At the DFT (r2SCAN) level, oxygen vacancy near the a-SiO2/a-InGaZnO4 interface (model 2) (1.2 Å into the amorphous InGaZnO4 from interface 1) (remark: one site in one model; one charge is only metastable; the glass itself may hold the carrier; the defect moves or rebonds away from this site; a lower state of another sort isn't counted; an unsure charge correction; a lower structure may be missing; the same calculation in HSE06 missed its lab check) shows a (+2/0) charge transition level above the a-InGaZnO4 VBM of 2.36 eV.